DFT results

A Sn atom (in C4H12N2Sn; bonded to 2 N, and to 2 Cl of the surface) of reacted Sn(NMe2)4 (split into C4H12Cl2N2Sn (with Cl2 from the slab, with no bond to the surface) and 2 × C2H6N (on Si)) on Si(100)-(2×1), with one Cl on each dimer atom (coverage 0.85 per nm²) was studied in r²SCAN+rVV10 (remark: other products may be lower), where its bond length Sn-N equals 2.02 Å, its shortest bond length Sn-Cl (to the surface) equals 2.38 Å, its longest bond length Sn-Cl (to the surface) equals 2.42 Å and its height above the adsorbate-free surface's top heavy atom equals 1.7 Å.